Relaxed structures from a DFT study of a Ga vacancy near the interface of Al2O3 on As-terminated In0.5Ga0.5As(001)

They can include metastable forms and reference structures, such as a clean host or a free molecule. Learned potentials proposed many of the starting structures, and made any amorphous part.

A periodic cell (Al58As56Ga23H4In24O81, charge +1), relaxed in r2SCAN:
246
Lattice="11.849 0 0 0 11.7451 0 -0.5169 -0.4714 31.2563" pbc="T T T"
As 0.932 0.776 0.223
As 7.927 2.073 0.224
As 4.145 4.75 0.223
As 8.11 7.773 0.26
As 10.67 4.916 0.422
H 5.252 5.782 0.382
As 0.699 6.571 0.497
As 3.467 9.403 0.646
As 9.588 9.739 0.647
In 11.815 2.813 1.553
In 5.793 8.77 1.56
Ga 2.654 11.526 1.606
In 5.728 3.001 1.691
Ga 8.512 0.051 1.754
Ga 2.632 5.777 1.914
Ga 9.011 6.01 1.879
In 11.698 8.678 1.885
As 4.101 1.376 3.035
As 10.078 1.457 3.108
As 7.392 4.481 3.128
As 4.18 7.261 3.203
As 7.237 10.236 3.229
As 1.407 4.186 3.311
As 1.394 10.206 3.319
As 10.138 7.367 3.533
Ga 8.695 2.905 4.588
In 5.648 -0.007 4.661
In 11.581 -0.04 4.67
Ga 2.841 2.808 4.688
In 5.716 5.793 4.701
Ga 2.801 8.713 4.693
In 11.714 5.72 4.793
Ga 8.646 8.837 4.782
As 1.393 1.399 6.146
As 7.315 1.45 6.102
As 4.152 4.301 6.186
As 10.005 4.322 6.191
As 1.436 7.274 6.198
As 7.271 7.319 6.183
As 4.109 10.234 6.175
As 10.024 10.284 6.222
Ga 2.725 -0.059 7.622
Ga 8.657 0.014 7.628
In 11.661 2.886 7.633
Ga 2.775 5.793 7.625
Ga 8.653 5.857 7.625
In 11.643 8.76 7.631
In 5.765 2.883 7.653
In 5.707 8.791 7.675
As 4.118 1.414 9.087
As 10.022 1.459 9.117
As 1.386 4.384 9.122
As 7.294 4.412 9.139
As 4.1 7.276 9.111
As 10.01 7.323 9.111
As 1.36 10.264 9.123
As 7.317 10.288 9.124
Ga 2.777 2.894 10.528
Ga 2.713 8.745 10.528
In 5.714 -0.004 10.586
In 11.599 -0.01 10.597
Ga 8.693 2.967 10.567
In 5.66 5.838 10.637
In 11.59 5.844 10.576
Ga 8.668 8.819 10.598
As 1.338 1.565 12.048
As 1.297 7.376 12.02
As 4.18 10.154 12.002
As 7.299 1.511 12.059
As 10.06 4.344 12.092
As 3.994 4.376 12.132
As 7.256 7.359 12.054
As 10.013 10.31 12.116
Ga 2.515 11.501 13.093
Ga 8.664 5.88 13.426
In 5.887 3.189 13.467
Ga 2.472 5.851 13.543
Ga 8.693 0.119 13.56
In 11.62 8.834 13.589
In -0.134 3.058 13.731
In 5.732 8.769 13.682
As 3.969 7.219 14.933
As 9.895 7.344 14.94
As 1.506 10.401 14.956
As 7.248 10.504 14.984
As 10.116 1.492 15.115
As 7.368 4.544 15.134
As 1.459 4.437 15.251
As 3.727 1.861 16.164
Ga 8.706 9.001 16.347
In 11.497 5.9 16.435
Ga 2.87 8.876 16.387
Ga 8.743 3.007 16.549
In 5.439 5.745 16.543
In -0.093 -0.007 16.6
In 5.516 -0.039 16.678
As 6.581 7.979 17.522
As 0.718 8.092 17.51
H 8.53 0.336 17.714
As 1.789 1.611 17.69
As 7.443 1.386 17.839
As 4.757 3.416 17.764
As 10.671 9.669 17.934
As 4.704 9.554 17.996
As 10.038 4.527 18.226
H 1.046 7.839 18.966
Al 2.92 3.753 19.277
O 1.405 4.582 19.705
Al -0.14 3.636 19.82
O 6.888 5.834 19.781
O 9.566 11.445 19.785
Al 6.924 7.779 19.919
O 0.039 1.835 19.956
Al 8.642 5.651 19.956
Al 1.671 0.967 20.083
O 6.941 9.543 20.216
O 4.465 0.303 20.268
Al 7.51 1.697 20.265
O 3.839 5.034 20.406
O 8.786 7.426 20.381
Al 10.434 0.961 20.519
O 9.197 2.273 20.529
Al 8.301 10.611 20.572
Al 5.579 10.746 20.567
O 2.767 2.419 20.684
O 6.105 2.741 20.701
Al 4.522 1.901 20.791
Al 5.467 5.657 20.819
O 7.076 0.108 20.949
Al 2.177 5.735 20.962
O 5.456 7.428 21.063
O 1.205 -0.26 21.205
O 2.668 7.416 21.364
O 0.414 6.309 21.545
O 11.179 3.784 21.556
O 8.755 4.9 21.583
Al 9.863 8.175 21.649
O -0.284 8.811 21.82
O 9.146 9.797 21.894
Al 9.372 3.278 22.003
Al 4.151 8.245 21.99
O 4.726 9.975 21.988
O 10.563 0.648 22.284
Al 1.114 7.756 22.348
Al 0.681 10.314 22.345
O 2.031 4.694 22.448
O 6.246 5.072 22.365
O 4.444 2.588 22.51
Al 6.198 3.28 22.456
O 7.81 2.47 22.595
Al 0.228 4.919 22.585
Al 2.732 3.126 22.715
Al 7.929 5.841 22.9
O 9.295 7.1 22.973
O 1.968 9.305 22.992
Al 9.769 10.754 23.242
Al 11.431 1.787 23.335
O 1.256 2.361 23.291
Al 4.808 10.907 23.56
O 5.912 0.677 23.748
O 10.11 2.935 23.657
O 4.122 7.651 23.699
O -0.394 10.64 23.817
O 8.495 -0.044 23.989
Al 7.496 1.418 23.996
O 3.55 0.452 24.096
O 1.261 7.21 24.055
O 7.105 6.993 24.215
O 6.156 3.091 24.299
O -0.376 5.095 24.273
O 6.149 9.93 24.346
Al 4.655 1.878 24.423
O 8.331 4.789 24.354
Al 2.599 8.489 24.54
O 9.075 9.374 24.533
O 3.237 3.24 24.599
Al 8.823 7.649 24.613
Al 5.409 7.122 24.772
O 3.778 9.904 24.832
Al 9.981 4.243 24.877
Al 7.724 10.388 24.944
O -0.015 1.341 25.01
Al 6.707 4.571 25.101
Al 1.545 2.339 25.198
O 5.139 5.414 25.25
Al 0.846 5.995 25.296
Al -0.107 -0.35 25.392
Al 3.039 -0.356 25.657
O 7.922 1.605 25.789
Al 3.627 4.552 25.793
O 2.506 5.841 25.923
O 9.587 6.884 25.941
O 1.378 10.688 25.941
Al 5.331 9.785 25.972
O 4.958 1.92 26.246
O 0.991 3.642 26.219
O 2.478 1.248 26.264
O 5.343 8.027 26.306
O 2.242 8.373 26.299
O 9.879 3.401 26.425
O 10.332 -0.031 26.463
Al 9.55 1.604 26.583
O 7.116 10.205 26.579
Al 6.577 2.27 26.743
O 6.844 4.036 26.748
O 0.318 6.631 26.874
O 4.432 11.052 26.86
Al 10.617 7.471 27.215
O 11.162 9.177 27.242
Al 1.154 9.49 27.33
O 3.526 3.8 27.44
Al 3.511 1.982 27.522
Al 2.16 6.918 27.456
Al 1.105 3.608 27.963
Al 5.219 7.562 28.043
Al 10.629 10.747 27.972
O 3.847 6.469 28.238
Al 7.693 9.968 28.246
Al 9.7 3.657 28.271
Al 6.767 4.786 28.347
O 9.391 1.88 28.353
O 6.91 1.962 28.409
O 6.601 6.522 28.43
O 8.405 8.414 28.361
O 0.461 11.061 28.379
O 1.855 2.079 28.592
O 1.789 8.381 28.648
Al 4.758 11.163 28.629
O 11.356 4.048 28.682
O 1.689 5.233 28.697
O 9.056 11.063 28.703
O 8.476 4.854 28.761
O 10.354 6.703 28.816
O 4.709 9.102 28.777
O 4.459 1.282 28.887
Al 3.625 4.838 28.966
O 6.553 11.121 29.006
Al 8.452 6.812 29.084
Al 8.013 0.757 29.192
O 5.428 4.036 29.212
O 2.973 10.988 29.154
Al 1.551 0.411 29.326
Al -0.086 5.675 29.36
Al 3.062 9.23 29.572
Al 5.681 2.293 29.679
H 9.487 9.48 30.475

A periodic cell (Al58As56Ga23H4In24O81, charge +1), relaxed in r2SCAN:
246
Lattice="11.849 0 0 0 11.7451 0 -0.5169 -0.4714 31.2563" pbc="T T T"
As 0.941 0.798 0.246
As 7.92 2.084 0.202
As 4.169 4.789 0.244
H 5.282 5.823 0.326
As 8.139 7.818 0.264
As 10.804 5.049 0.439
As 0.827 6.719 0.52
As 9.635 9.78 0.631
As 3.51 9.457 0.655
In 0.039 2.885 1.543
In 5.843 8.83 1.564
Ga 2.706 11.588 1.609
Ga 8.563 0.103 1.748
In 5.777 3.063 1.704
Ga 2.709 5.859 1.948
Ga 9.071 6.091 1.876
In 11.747 8.773 1.917
As 4.159 1.439 3.042
As 10.14 1.526 3.088
As 7.468 4.543 3.113
As 4.262 7.332 3.222
As 7.304 10.292 3.226
As 1.477 4.252 3.313
As 1.464 10.283 3.337
As 10.203 7.429 3.541
Ga 8.768 2.97 4.584
In 5.728 0.065 4.658
In 11.656 0.051 4.675
Ga 2.913 2.881 4.704
In 5.811 5.863 4.708
Ga 2.88 8.791 4.705
In -0.055 5.79 4.8
Ga 8.722 8.907 4.793
As 7.394 1.52 6.099
As 1.476 1.467 6.16
As 4.238 4.38 6.191
As 10.087 4.383 6.182
As 1.521 7.346 6.199
As 7.357 7.388 6.194
As 4.196 10.312 6.173
As 10.109 10.359 6.223
Ga 2.835 0.022 7.637
Ga 8.747 0.093 7.633
In -0.113 2.952 7.64
Ga 2.872 5.888 7.643
Ga 8.748 5.919 7.622
In -0.103 8.845 7.635
In 5.843 2.949 7.657
In 5.789 8.869 7.675
As 4.218 1.488 9.115
As 10.113 1.521 9.135
As 1.489 4.44 9.101
As 7.395 4.468 9.127
As 4.194 7.385 9.136
As 10.114 7.389 9.095
As 1.481 10.335 9.127
As 7.399 10.367 9.117
In -0.143 5.901 10.543
In -0.102 0.075 10.594
In 5.837 0.08 10.622
Ga 2.865 2.98 10.56
Ga 8.769 3.021 10.583
In 5.766 5.906 10.604
Ga 2.839 8.873 10.594
Ga 8.774 8.901 10.563
As 1.428 7.397 11.996
As 7.372 7.421 12.008
As 1.447 1.624 12.062
As 7.389 1.615 12.112
As 4.162 4.444 12.102
As 10.171 4.409 12.073
As 4.225 10.379 12.09
As 10.15 10.368 12.058
Ga 8.774 5.939 13.382
Ga 2.78 0.135 13.471
Ga 8.87 0.202 13.497
Ga 2.62 5.847 13.488
In -0.137 8.835 13.509
In 5.833 8.895 13.546
In 5.768 3.049 13.651
In -0.009 3.122 13.694
As 10.052 7.325 14.918
As 4.029 7.365 14.862
As 1.493 10.385 14.861
As 7.581 10.411 14.869
As 7.496 4.504 15.023
As 10.255 1.568 15.146
As 4.187 1.521 15.168
As 1.631 4.439 15.242
In 5.989 6.291 16.093
In 5.869 -0.087 16.371
In -0.176 5.914 16.407
Ga 2.937 9.037 16.361
Ga 8.978 9.006 16.362
In -0.012 -0.044 16.594
Ga 8.859 3.083 16.562
As 0.866 8.1 17.521
As 3.757 2.035 17.637
As 6.787 8.229 17.554
H 8.599 0.542 17.804
As 7.44 1.512 17.79
As 4.807 9.783 17.904
As 2.242 0.189 18.013
As 10.809 9.636 17.994
As 10.086 4.601 18.203
H 1.208 7.811 18.97
Al 2.863 3.686 19.263
O 1.345 4.506 19.659
O 6.866 5.795 19.693
O 9.532 11.398 19.745
Al -0.224 3.606 19.83
O -0.023 1.812 19.924
Al 8.624 5.621 19.93
Al 6.91 7.735 19.919
Al 1.55 0.9 20.19
Al 7.419 1.699 20.245
O 3.811 4.967 20.222
O 6.908 9.475 20.298
O 8.743 7.38 20.398
O 4.372 0.19 20.515
Al 10.362 0.931 20.495
O 9.129 2.252 20.488
Al 8.265 10.578 20.546
O 2.702 2.366 20.613
Al 5.537 10.669 20.586
O 5.959 2.709 20.656
Al 5.44 5.584 20.717
O 7.031 0.08 20.863
Al 4.414 1.812 20.863
Al 2.114 5.69 20.891
O 5.402 7.346 20.998
O 2.638 7.344 21.346
O 1.065 -0.21 21.41
O 0.374 6.251 21.502
O 11.121 3.741 21.564
O 8.693 4.86 21.558
Al 9.812 8.142 21.663
O -0.332 8.743 21.844
O 9.115 9.776 21.877
Al 9.3 3.232 21.985
Al 4.129 8.148 21.986
O 4.698 9.854 22.007
O 10.441 0.639 22.276
O 6.177 5.033 22.297
Al 1.077 7.687 22.339
Al 6.109 3.252 22.429
O 2.014 4.673 22.39
Al 0.601 10.241 22.418
O 7.711 2.42 22.526
O 4.349 2.578 22.525
Al 0.195 4.876 22.573
Al 2.675 3.139 22.813
Al 7.868 5.806 22.879
O 9.239 7.057 22.975
O 1.905 9.23 23.007
Al 9.687 10.746 23.231
Al 11.358 1.752 23.319
O 1.168 2.399 23.313
Al 4.731 10.852 23.542
O 10.017 2.887 23.646
O 5.834 0.646 23.71
O 4.071 7.58 23.699
O 11.355 10.598 23.837
O 8.406 -0.075 23.982
Al 7.415 1.392 23.97
O 1.225 7.114 24.036
O 3.482 0.411 24.095
O 7.042 6.948 24.196
O 6.101 3.055 24.273
O 8.265 4.746 24.329
O 11.421 5.038 24.255
Al 4.593 1.828 24.428
O 6.077 9.907 24.354
Al 2.547 8.419 24.543
O 8.992 9.336 24.522
O 3.174 3.22 24.624
Al 8.761 7.61 24.612
Al 5.357 7.075 24.778
O 3.706 9.854 24.831
Al 9.917 4.205 24.855
Al 7.653 10.354 24.948
O -0.081 1.297 24.993
Al 6.658 4.522 25.102
Al 1.455 2.308 25.221
O 5.094 5.366 25.256
Al 0.795 5.923 25.302
Al -0.181 11.356 25.4
Al 2.97 11.347 25.655
O 7.846 1.575 25.768
Al 3.584 4.522 25.824
O 2.457 5.802 25.937
O 9.524 6.839 25.939
O 1.308 10.657 25.946
Al 5.262 9.747 25.974
O 4.895 1.897 26.239
O 0.914 3.626 26.225
O 2.414 1.218 26.258
O 5.286 7.985 26.304
O 2.166 8.33 26.297
O 9.811 3.363 26.402
O 10.256 -0.068 26.46
Al 9.473 1.566 26.568
O 7.047 10.171 26.584
Al 6.515 2.231 26.745
O 6.799 3.996 26.749
O 4.371 11.027 26.849
O 0.259 6.59 26.855
Al 10.564 7.42 27.217
O 11.098 9.135 27.24
Al 1.089 9.454 27.333
Al 3.439 1.949 27.53
O 3.464 3.765 27.455
Al 2.079 6.878 27.47
Al 1.034 3.586 27.975
Al 5.155 7.522 28.045
Al 10.557 10.704 27.969
Al 9.632 3.62 28.243
O 3.779 6.434 28.241
Al 7.625 9.931 28.25
O 9.32 1.847 28.331
O 8.348 8.381 28.349
O 6.844 1.911 28.403
Al 6.712 4.752 28.354
O 6.542 6.489 28.445
O 0.383 11.029 28.385
O 1.787 2.046 28.581
Al 4.695 11.131 28.623
O 11.279 3.999 28.679
O 1.616 5.186 28.726
O 1.731 8.354 28.652
O 8.988 11.028 28.699
O 8.421 4.813 28.773
O 10.297 6.664 28.825
O 4.648 9.071 28.757
O 4.397 1.249 28.889
Al 3.552 4.809 28.985
O 6.487 11.084 29.012
Al 8.402 6.789 29.094
O 2.902 10.955 29.12
Al 7.954 0.721 29.192
O 5.374 3.993 29.201
Al 1.486 0.379 29.32
Al -0.207 5.596 29.464
Al 3.007 9.204 29.567
Al 5.627 2.257 29.68
H 9.559 9.488 30.461

A periodic cell (Al58As56Ga23H4In24O81, charge +1), relaxed in r2SCAN:
246
Lattice="11.849 0 0 0 11.7451 0 -0.5169 -0.4714 31.2563" pbc="T T T"
As 0.933 0.745 0.234
As 7.949 2.063 0.234
As 4.146 4.73 0.227
As 8.12 7.753 0.262
As 10.661 4.866 0.434
H 5.261 5.75 0.41
As 0.684 6.532 0.526
As 3.47 9.364 0.636
As 9.602 9.713 0.654
In 11.816 2.774 1.583
In 5.793 8.743 1.577
Ga 2.654 11.48 1.619
In 5.73 2.951 1.712
Ga 8.528 0.017 1.772
Ga 2.634 5.74 1.933
Ga 9.011 5.966 1.888
In 11.69 8.635 1.918
As 4.106 1.322 3.051
As 10.091 1.407 3.134
As 7.396 4.436 3.138
As 4.19 7.22 3.214
As 7.256 10.191 3.243
As 1.424 4.141 3.331
As 1.402 10.155 3.333
As 10.136 7.31 3.554
Ga 8.698 2.853 4.608
In 5.663 -0.059 4.683
Ga 2.853 2.755 4.719
In 5.721 5.742 4.719
Ga 2.813 8.666 4.713
In 11.594 11.644 4.699
In 11.725 5.669 4.819
Ga 8.656 8.779 4.815
As 7.331 1.392 6.125
As 1.413 1.326 6.17
As 4.18 4.24 6.214
As 10.022 4.252 6.204
As 1.462 7.215 6.216
As 7.284 7.248 6.208
As 4.127 10.176 6.192
As 10.045 10.217 6.253
Ga 8.671 5.776 7.649
Ga 2.767 -0.112 7.66
Ga 8.673 -0.051 7.659
In 5.79 2.818 7.697
In 11.655 2.791 7.656
Ga 2.796 5.731 7.657
In 5.707 8.712 7.695
In 11.68 8.697 7.663
As 4.143 1.363 9.135
As 1.407 4.275 9.113
As 10.046 7.233 9.117
As 7.316 10.216 9.124
As 10.033 1.372 9.174
As 7.353 4.317 9.189
As 4.132 7.195 9.156
As 1.411 10.19 9.15
In 5.76 -0.059 10.629
In 11.666 -0.079 10.628
Ga 2.781 2.839 10.592
In 11.596 5.692 10.561
Ga 2.771 8.694 10.586
Ga 8.686 8.741 10.567
Ga 8.716 2.859 10.675
In 5.699 5.731 10.666
As 1.325 7.21 11.967
As 7.336 7.242 12.034
As 4.191 10.155 12.039
As 1.426 1.416 12.094
As 10.038 10.214 12.063
As 7.271 1.463 12.17
As 4.099 4.247 12.17
As 10.149 4.223 12.203
Ga 2.737 -0.182 13.44
Ga 8.776 0.059 13.524
Ga 8.622 5.697 13.472
Ga 2.708 5.854 13.455
In 11.551 8.599 13.458
In 5.841 8.765 13.548
In 0.009 2.843 13.798
In 5.582 2.766 13.821
As 4.043 7.335 14.812
As 1.303 10.15 14.762
As 9.918 7.146 14.927
As 7.479 10.317 14.934
As 7.242 4.407 15.115
As 3.865 1.121 15.246
As 10.148 1.428 15.211
As 1.549 4.565 15.304
Ga 2.829 8.936 16.28
In 5.364 5.809 16.442
Ga 8.778 8.788 16.38
In 5.685 11.47 16.447
Ga 8.684 2.991 16.53
In -0.105 -0.249 16.553
In 11.514 5.918 16.579
As 3.505 3.849 16.787
As 6.558 7.943 17.501
As 2.281 0.181 17.585
As 0.782 8.059 17.59
H 8.361 0.418 17.823
As 7.26 1.453 17.817
As 4.655 9.557 17.917
As 10.65 9.517 17.987
As 9.995 4.525 18.243
H 1.101 7.773 19.043
Al 2.925 3.993 19.15
O 9.608 -0.22 19.704
O 1.369 4.666 19.7
Al 1.641 1.004 19.83
O 0.049 1.936 19.798
Al -0.164 3.721 19.827
O 6.892 5.86 19.767
Al 8.64 5.699 19.947
Al 6.928 7.832 19.876
O 2.853 2.443 20.11
O 6.965 9.606 20.16
Al 7.457 1.767 20.259
O 3.835 5.121 20.309
O 4.511 0.311 20.355
Al 10.452 1.06 20.436
O 8.775 7.471 20.366
O 9.162 2.339 20.489
Al 8.348 10.674 20.481
Al 5.642 10.795 20.614
O 6.002 2.791 20.651
Al 4.421 1.929 20.762
Al 5.463 5.725 20.774
O 7.135 0.157 20.942
Al 2.149 5.813 20.937
O 5.457 7.489 21.032
O 1.188 -0.129 21.102
O 2.665 7.473 21.355
O 0.39 6.378 21.541
O 11.191 3.798 21.581
O 8.755 4.957 21.583
Al 9.872 8.236 21.604
O -0.273 8.891 21.755
O 9.164 9.867 21.828
Al 9.335 3.319 21.986
Al 4.158 8.295 21.975
O 4.766 10.001 22.005
O 10.571 0.776 22.218
Al 0.696 10.417 22.246
O 6.206 5.129 22.332
Al 1.105 7.847 22.316
O 4.285 2.695 22.427
Al 6.109 3.339 22.409
O 2.028 4.798 22.443
O 7.742 2.543 22.537
Al 0.205 4.992 22.584
Al 7.907 5.908 22.881
O 9.303 7.162 22.944
O 1.968 9.4 22.943
Al 2.735 3.333 22.984
Al 9.762 10.834 23.173
Al 11.421 1.897 23.302
O 1.255 2.495 23.366
Al 4.795 10.973 23.549
O 5.879 0.768 23.677
O 10.06 3.003 23.656
O 4.11 7.706 23.686
O 11.45 10.719 23.73
O 8.492 0.03 23.942
Al 7.475 1.477 23.943
O 1.237 7.318 24.03
O 3.541 0.516 24.12
O 6.076 3.16 24.248
O 7.096 7.09 24.161
O 8.285 4.855 24.349
O -0.385 5.159 24.278
O 6.154 10.047 24.354
Al 4.651 1.914 24.47
Al 2.588 8.576 24.514
O 9.084 9.45 24.484
Al 8.826 7.724 24.574
O 3.274 3.321 24.696
Al 5.411 7.192 24.754
O 3.778 9.961 24.818
Al 9.946 4.32 24.875
Al 7.747 10.464 24.933
O -0.059 1.372 24.974
Al 6.671 4.597 25.095
Al -0.139 -0.329 25.335
Al 1.472 2.343 25.277
O 5.135 5.493 25.271
Al 0.804 6.133 25.277
Al 3.028 -0.32 25.666
O 7.897 1.659 25.748
Al 3.634 4.646 25.87
O 2.446 5.872 25.913
O 9.585 6.951 25.906
O 1.354 10.723 25.895
Al 5.348 9.848 25.97
O 2.469 1.276 26.295
O 4.965 1.94 26.266
O 0.945 3.628 26.29
O 5.351 8.09 26.291
O 2.237 8.417 26.278
O 10.311 0.003 26.43
O 9.852 3.457 26.412
Al 9.54 1.651 26.545
O 7.147 10.249 26.569
O 6.815 4.058 26.739
Al 6.58 2.29 26.768
O 0.288 6.716 26.866
O 4.426 11.086 26.866
Al 10.57 7.535 27.229
O 11.149 9.233 27.234
Al 1.142 9.534 27.31
O 3.528 3.841 27.473
Al 2.129 6.963 27.455
Al 3.504 2.019 27.557
Al 1.089 3.634 28.017
Al 5.207 7.598 28.024
Al 10.638 10.81 27.956
O 3.835 6.495 28.203
Al 7.718 9.987 28.236
O 9.392 1.903 28.317
Al 9.691 3.684 28.267
Al 6.757 4.823 28.34
O 8.437 8.427 28.325
O 0.476 11.116 28.349
O 6.92 1.99 28.428
O 6.59 6.561 28.413
O 1.868 2.113 28.634
O 1.782 8.429 28.63
Al 4.763 11.187 28.638
O 11.337 4.074 28.712
O 8.467 4.886 28.744
O 1.668 5.281 28.707
O 9.07 11.087 28.705
O 10.348 6.729 28.821
O 4.702 9.13 28.77
O 4.475 1.311 28.898
Al 3.618 4.881 28.996
O 6.564 11.132 28.992
Al 8.447 6.836 29.093
Al 8.019 0.772 29.2
O 5.437 4.071 29.222
O 2.982 11.019 29.17
Al 1.556 0.433 29.351
Al -0.106 5.702 29.391
Al 3.058 9.257 29.574
Al 5.689 2.328 29.705
H 9.521 9.453 30.485

A periodic cell (Al58As56Ga23H4In24O81, charge +2, net moment 1 μB), relaxed in r2SCAN:
246
Lattice="11.849 0 0 0 11.7451 0 -0.5169 -0.4714 31.2563" pbc="T T T"
As 7.941 2.061 0.216
As 4.152 4.735 0.229
As 0.934 0.755 0.268
As 8.17 7.75 0.28
As 10.723 4.942 0.436
H 5.247 5.784 0.358
As 0.739 6.608 0.497
As 9.626 9.738 0.635
As 4.003 9.953 0.642
In 0.001 2.835 1.575
In 5.788 3.023 1.692
In 6.007 8.692 1.706
Ga 8.568 0.06 1.756
Ga 2.663 11.709 1.757
Ga 2.64 5.755 1.904
Ga 9.076 6.01 1.914
In 11.712 8.689 1.904
As 4.192 1.445 3.107
As 10.127 1.468 3.11
As 7.452 4.494 3.123
As 4.173 7.3 3.147
As 1.458 4.19 3.336
As 1.464 10.192 3.303
As 7.361 10.266 3.3
As 10.201 7.37 3.562
Ga 8.756 2.915 4.609
In 5.728 0.007 4.708
In 11.66 -0.02 4.67
Ga 2.917 2.857 4.748
In 5.789 5.844 4.672
Ga 2.87 8.75 4.727
In -0.064 5.735 4.828
Ga 8.754 8.852 4.848
As 1.489 1.39 6.148
As 7.399 1.464 6.123
As 10.084 4.312 6.193
As 4.256 4.356 6.193
As 1.527 7.286 6.205
As 7.348 7.323 6.188
As 4.192 10.244 6.19
As 10.146 10.294 6.252
In -0.107 2.862 7.635
Ga 8.734 5.839 7.634
Ga 2.829 -0.042 7.662
Ga 8.756 0.021 7.65
In 5.859 2.907 7.684
Ga 2.873 5.825 7.657
In -0.088 8.769 7.676
In 5.789 8.791 7.69
As 4.214 1.438 9.113
As 10.137 1.435 9.132
As 1.478 4.365 9.088
As 4.207 7.29 9.136
As 10.11 7.299 9.098
As 7.405 10.284 9.11
As 7.43 4.39 9.171
As 1.488 10.258 9.154
In -0.119 -0.018 10.624
In 5.83 -0.001 10.608
Ga 2.854 2.929 10.565
Ga 8.831 2.922 10.618
In 5.778 5.828 10.632
In 11.669 5.776 10.557
Ga 2.852 8.765 10.592
Ga 8.768 8.808 10.571
As 1.399 7.285 11.969
As 7.405 7.319 12.028
As 4.258 10.227 12.038
As 1.478 1.509 12.051
As 7.434 1.496 12.072
As 4.194 4.336 12.11
As 10.131 10.261 12.074
As 10.219 4.29 12.174
Ga 2.843 -0.019 13.405
Ga 8.725 5.79 13.45
Ga 2.767 5.882 13.433
Ga 8.843 0.083 13.529
In -0.159 8.711 13.507
In 5.817 2.872 13.621
In 5.897 8.823 13.559
In 0.035 2.878 13.777
As 4.071 7.372 14.805
As 1.423 10.324 14.796
As 10.022 7.218 14.918
As 4.159 1.372 14.985
As 7.51 10.376 14.956
As 7.351 4.474 15.067
As 10.193 1.457 15.215
As 1.578 4.573 15.274
Ga 2.868 8.981 16.27
In 5.676 -0.161 16.421
In 5.419 5.796 16.363
Ga 8.815 8.817 16.377
Ga 8.723 3.022 16.522
In -0.092 -0.208 16.621
In 11.551 5.925 16.6
As 3.495 3.755 16.732
As 6.561 7.954 17.488
As 0.819 8.085 17.567
As 2.206 0.252 17.793
H 8.35 0.457 17.822
As 7.266 1.508 17.806
As 4.699 9.628 17.885
As 10.668 9.516 17.995
As 10.002 4.515 18.239
H 1.186 7.837 19.017
Al 2.881 3.886 19.158
O 9.546 -0.284 19.707
O 1.331 4.594 19.685
O 6.856 5.812 19.746
Al -0.207 3.653 19.844
O -0.015 1.866 19.879
Al 8.607 5.654 19.946
Al 6.888 7.778 19.877
Al 1.559 0.912 19.997
O 2.787 2.392 20.202
O 6.914 9.54 20.196
Al 7.4 1.728 20.258
O 3.796 5.056 20.277
O 4.44 0.246 20.402
O 8.735 7.42 20.377
Al 10.372 0.994 20.461
O 9.109 2.289 20.495
Al 8.289 10.617 20.497
Al 5.579 10.727 20.61
O 5.939 2.74 20.662
Al 4.371 1.862 20.8
Al 5.425 5.657 20.756
O 7.072 0.11 20.916
Al 2.109 5.748 20.925
O 5.41 7.419 21.025
O 1.129 -0.144 21.315
O 2.625 7.405 21.372
O 0.355 6.312 21.54
O 11.134 3.756 21.588
O 8.701 4.901 21.578
Al 9.823 8.183 21.628
O -0.32 8.817 21.81
O 9.116 9.815 21.843
Al 9.286 3.267 21.991
Al 4.121 8.216 21.99
O 4.711 9.926 22.014
O 10.473 0.694 22.247
O 6.16 5.072 22.327
Al 1.067 7.763 22.346
Al 0.637 10.326 22.348
Al 6.065 3.286 22.419
O 1.991 4.731 22.431
O 7.691 2.482 22.54
O 4.252 2.621 22.469
Al 0.167 4.93 22.588
Al 7.862 5.85 22.88
Al 2.682 3.261 22.973
O 9.251 7.1 22.956
O 1.915 9.306 23.003
Al 9.707 10.795 23.182
Al 11.369 1.813 23.306
O 1.194 2.44 23.371
Al 4.738 10.901 23.555
O 5.829 0.698 23.689
O 10.012 2.928 23.655
O 4.069 7.636 23.707
O 11.378 10.65 23.786
Al 7.422 1.416 23.946
O 8.427 -0.037 23.96
O 3.488 0.445 24.132
O 1.205 7.213 24.06
O 7.05 7.013 24.181
O 6.037 3.099 24.263
O 8.247 4.789 24.343
O 11.419 5.086 24.282
O 6.092 9.97 24.364
Al 4.598 1.852 24.458
O 9.02 9.381 24.506
Al 8.777 7.657 24.588
Al 2.545 8.485 24.551
O 3.212 3.261 24.697
Al 5.37 7.129 24.77
O 3.72 9.891 24.847
Al 9.902 4.247 24.863
Al 7.683 10.394 24.941
O -0.11 1.317 24.991
Al 6.636 4.545 25.095
Al 1.424 2.299 25.273
O 5.095 5.429 25.283
Al 0.77 6.018 25.303
Al -0.188 -0.381 25.37
Al 2.972 -0.38 25.677
O 7.854 1.605 25.749
Al 3.597 4.579 25.867
O 2.423 5.818 25.942
O 9.534 6.888 25.925
O 1.3 10.669 25.942
Al 5.287 9.788 25.98
O 2.411 1.224 26.297
O 4.91 1.885 26.265
O 0.903 3.601 26.279
O 5.307 8.028 26.309
O 2.186 8.358 26.328
O 9.812 3.397 26.408
O 10.262 -0.056 26.455
Al 9.493 1.592 26.542
O 7.079 10.207 26.583
Al 6.53 2.239 26.749
O 6.782 4.005 26.742
O 0.252 6.633 26.888
O 4.371 11.031 26.883
Al 10.543 7.465 27.223
O 11.107 9.165 27.262
Al 1.092 9.476 27.347
Al 3.458 1.963 27.547
O 3.483 3.782 27.476
Al 2.087 6.89 27.478
Al 1.043 3.585 28.011
Al 5.172 7.532 28.034
Al 10.577 10.743 27.971
Al 9.646 3.633 28.246
O 3.793 6.442 28.235
Al 7.649 9.946 28.247
O 9.341 1.855 28.317
Al 6.72 4.757 28.344
O 6.863 1.928 28.411
O 6.552 6.495 28.437
O 8.356 8.388 28.351
O 0.406 11.053 28.399
O 1.813 2.061 28.629
Al 4.715 11.15 28.645
O 11.289 4.02 28.705
O 1.628 5.216 28.719
O 1.733 8.361 28.694
O 9.011 11.038 28.717
O 8.428 4.825 28.76
O 10.291 6.681 28.822
O 4.656 9.057 28.788
O 4.412 1.259 28.911
Al 3.577 4.818 28.994
O 6.504 11.089 29.016
Al 8.399 6.786 29.075
Al 7.979 0.735 29.187
O 5.394 4.008 29.22
O 2.92 10.957 29.163
Al 1.504 0.392 29.348
Al -0.166 5.646 29.392
Al 3.024 9.202 29.56
Al 5.647 2.269 29.69
H 9.533 9.441 30.459
